Computed values

r²SCAN run on CaPd4Si3 [P4/mmm] (remark: metallic, and in good metals electrons carry most of the heat) finished: ratio of bulk to shear moduli (K/G) = 3.17, longitudinal speed of sound = 5.25 km s⁻¹, shear sound velocity = 2.47 km s⁻¹, average speed of sound = 2.78 km s⁻¹, T_Debye = 325 K, minimum phonon thermal conductivity = 0.87 W/m-K
r²SCAN run on InMgYGe2 [P3m1] (remark: metallic, and in good metals electrons carry most of the heat) finished: ratio of bulk to shear moduli (K/G) = 1.42, longitudinal speed of sound = 4.91 km s⁻¹, shear sound velocity = 2.96 km s⁻¹, average speed of sound = 3.27 km s⁻¹, T_Debye = 341 K, minimum phonon thermal conductivity = 0.74 W/m-K
r²SCAN run on IrCo2 [Cmcm] (remark: metallic, and in good metals electrons carry most of the heat) finished: ratio of bulk to shear moduli (K/G) = 2.46, longitudinal speed of sound = 5.15 km s⁻¹, shear sound velocity = 2.65 km s⁻¹, average speed of sound = 2.96 km s⁻¹, T_Debye = 384 K, minimum phonon thermal conductivity = 1.1 W/m-K
r²SCAN run on Zn7Ag3 [C2/m] (remark: metallic, and in good metals electrons carry most of the heat) finished: ratio of bulk to shear moduli (K/G) = 3.61, longitudinal speed of sound = 4.00 km s⁻¹, shear sound velocity = 1.80 km s⁻¹, average speed of sound = 2.03 km s⁻¹, T_Debye = 245 K, minimum phonon thermal conductivity = 0.70 W/m-K
r²SCAN run on GaCu2Sc2 [P4/mbm] (remark: metallic, and in good metals electrons carry most of the heat) finished: ratio of bulk to shear moduli (K/G) = 2.25, longitudinal speed of sound = 5.24 km s⁻¹, shear sound velocity = 2.77 km s⁻¹, average speed of sound = 3.09 km s⁻¹, T_Debye = 360 K, minimum phonon thermal conductivity = 0.92 W/m-K
r²SCAN run on ScCa2SbO6 [P21/m] finished: ratio of bulk to shear moduli (K/G) = 1.73, longitudinal speed of sound = 7.76 km s⁻¹, shear sound velocity = 4.43 km s⁻¹, average speed of sound = 4.93 km s⁻¹, T_Debye = 637 K, minimum phonon thermal conductivity = 1.7 W/m-K
r²SCAN+U run on BaCoSe2O6 [Pnma] finished: ratio of bulk to shear moduli (K/G) = 2.03, longitudinal speed of sound = 4.35 km s⁻¹, shear sound velocity = 2.37 km s⁻¹, average speed of sound = 2.64 km s⁻¹, T_Debye = 318 K, minimum phonon thermal conductivity = 0.83 W/m-K
r²SCAN+U run on Mo2CoSb2O10 [C2/c] finished: ratio of bulk to shear moduli (K/G) = 1.72, longitudinal speed of sound = 3.90 km s⁻¹, shear sound velocity = 2.23 km s⁻¹, average speed of sound = 2.48 km s⁻¹, T_Debye = 310 K, minimum phonon thermal conductivity = 0.82 W/m-K
r²SCAN run on Sc3Pd2In3 [P-62m] (remark: metallic, and in good metals electrons carry most of the heat) finished: ratio of bulk to shear moduli (K/G) = 2.19, longitudinal speed of sound = 4.59 km s⁻¹, shear sound velocity = 2.45 km s⁻¹, average speed of sound = 2.73 km s⁻¹, T_Debye = 298 K, minimum phonon thermal conductivity = 0.71 W/m-K
r²SCAN run on CaNi4C [P6/mmm] (remark: metallic, and in good metals electrons carry most of the heat) finished: ratio of bulk to shear moduli (K/G) = 2.41, longitudinal speed of sound = 5.90 km s⁻¹, shear sound velocity = 3.05 km s⁻¹, average speed of sound = 3.41 km s⁻¹, T_Debye = 444 K, minimum phonon thermal conductivity = 1.3 W/m-K
r²SCAN+rVV10 run on MgLa3O [Cmmm] (remark: metallic, and in good metals electrons carry most of the heat) finished: ratio of bulk to shear moduli (K/G) = 1.82, longitudinal speed of sound = 3.95 km s⁻¹, shear sound velocity = 2.22 km s⁻¹, average speed of sound = 2.47 km s⁻¹, T_Debye = 246 K, minimum phonon thermal conductivity = 0.52 W/m-K
r²SCAN run on CoZr10Sb5 [I422] (remark: metallic, and in good metals electrons carry most of the heat) finished: ratio of bulk to shear moduli (K/G) = 1.96, longitudinal speed of sound = 5.12 km s⁻¹, shear sound velocity = 2.82 km s⁻¹, average speed of sound = 3.15 km s⁻¹, T_Debye = 337 K, minimum phonon thermal conductivity = 0.77 W/m-K
r²SCAN run on ZrCoAs [F-43m] finished: ratio of bulk to shear moduli (K/G) = 1.82, longitudinal speed of sound = 6.08 km s⁻¹, shear sound velocity = 3.43 km s⁻¹, average speed of sound = 3.81 km s⁻¹, T_Debye = 448 K, minimum phonon thermal conductivity = 1.1 W/m-K
r²SCAN run on Gd211 [Pnma] finished: ratio of bulk to shear moduli (K/G) = 1.94, longitudinal speed of sound = 5.25 km s⁻¹, shear sound velocity = 2.90 km s⁻¹, average speed of sound = 3.23 km s⁻¹, T_Debye = 398 K, minimum phonon thermal conductivity = 1.1 W/m-K
r²SCAN run on AlTi6Si [P-6m2] (remark: metallic, and in good metals electrons carry most of the heat) finished: ratio of bulk to shear moduli (K/G) = 2.99, longitudinal speed of sound = 6.51 km s⁻¹, shear sound velocity = 3.13 km s⁻¹, average speed of sound = 3.52 km s⁻¹, T_Debye = 416 K, minimum phonon thermal conductivity = 1.1 W/m-K
r²SCAN+rVV10 run on OsCsH2Br8 [P-1] finished: ratio of bulk to shear moduli (K/G) = 1.68, longitudinal speed of sound = 2.15 km s⁻¹, shear sound velocity = 1.24 km s⁻¹, average speed of sound = 1.38 km s⁻¹, T_Debye = 135 K, minimum phonon thermal conductivity = 0.28 W/m-K
r²SCAN run on Sc3Mn4Ge4 [Immm] (remark: metallic, and in good metals electrons carry most of the heat) finished: ratio of bulk to shear moduli (K/G) = 1.59, longitudinal speed of sound = 5.43 km s⁻¹, shear sound velocity = 3.17 km s⁻¹, average speed of sound = 3.52 km s⁻¹, T_Debye = 407 K, minimum phonon thermal conductivity = 0.99 W/m-K
r²SCAN run on CaPd3O4 [Pm-3n] finished: ratio of bulk to shear moduli (K/G) = 3.01, longitudinal speed of sound = 6.01 km s⁻¹, shear sound velocity = 2.88 km s⁻¹, average speed of sound = 3.24 km s⁻¹, T_Debye = 422 K, minimum phonon thermal conductivity = 1.3 W/m-K
r²SCAN run on Ru2MnY2 [Immm] (remark: metallic, and in good metals electrons carry most of the heat) finished: ratio of bulk to shear moduli (K/G) = 2.97, longitudinal speed of sound = 4.62 km s⁻¹, shear sound velocity = 2.22 km s⁻¹, average speed of sound = 2.50 km s⁻¹, T_Debye = 274 K, minimum phonon thermal conductivity = 0.68 W/m-K
r²SCAN run on NiCa2N2 [I4/mmm] finished: ratio of bulk to shear moduli (K/G) = 1.73, longitudinal speed of sound = 6.73 km s⁻¹, shear sound velocity = 3.85 km s⁻¹, average speed of sound = 4.27 km s⁻¹, T_Debye = 513 K, minimum phonon thermal conductivity = 1.3 W/m-K
r²SCAN run on ZnPt2Y3 [P4/mmm] (remark: metallic, and in good metals electrons carry most of the heat) finished: ratio of bulk to shear moduli (K/G) = 2.44, longitudinal speed of sound = 4.00 km s⁻¹, shear sound velocity = 2.06 km s⁻¹, average speed of sound = 2.31 km s⁻¹, T_Debye = 247 K, minimum phonon thermal conductivity = 0.58 W/m-K
r²SCAN+rVV10 run on Tl2Na2P2S6 [C2/m] finished: ratio of bulk to shear moduli (K/G) = 2.76, longitudinal speed of sound = 3.13 km s⁻¹, shear sound velocity = 1.55 km s⁻¹, average speed of sound = 1.74 km s⁻¹, T_Debye = 177 K, minimum phonon thermal conductivity = 0.40 W/m-K
r²SCAN run on Pd4Sc4Y5 [I4/m] (remark: metallic, and in good metals electrons carry most of the heat) finished: ratio of bulk to shear moduli (K/G) = 3.45, longitudinal speed of sound = 4.08 km s⁻¹, shear sound velocity = 1.87 km s⁻¹, average speed of sound = 2.11 km s⁻¹, T_Debye = 217 K, minimum phonon thermal conductivity = 0.52 W/m-K
r²SCAN run on Zn4Ni5Co [P4/mmm] (remark: metallic, and in good metals electrons carry most of the heat) finished: ratio of bulk to shear moduli (K/G) = 2.39, longitudinal speed of sound = 5.57 km s⁻¹, shear sound velocity = 2.88 km s⁻¹, average speed of sound = 3.23 km s⁻¹, T_Debye = 427 K, minimum phonon thermal conductivity = 1.2 W/m-K